Simulation summary

| compound | system | functional | remark | result |
|---|---|---|---|---|
| O vacancy decorated with NH near the interface of amorphous Al2O3 on amorphous InGaZnO4 | 0.4 angstroms inside the Al2O3 (amorphous) from interface 2 | HISS | one site in one model; the passivant doesn't stay bonded at the defect; includes a wider rearrangement of the stack; an unsure charge correction; the same calculation in HSE06 missed its lab check | transition level above valence band of amorphous InGaZnO4 (+4/+3) 1.89 eV; transition level above valence band of amorphous InGaZnO4 (+3/0) 2.41 eV |
| an O vacancy with 2 N in place of 2 O beside it near the interface of amorphous SiO2 on amorphous InGaZnO4 (model 2) | 0.5 Å into the amorphous InGaZnO4 from interface 2 | r2SCAN | one site in one model; a metastable level in HSE06; the glass itself may hold the carrier; the defect moves or rebonds away from this site; includes a wider rearrangement of the stack; the same calculation in HSE06 missed its lab check | transition level above valence band of amorphous InGaZnO4 (-1/-2) 1.03 eV |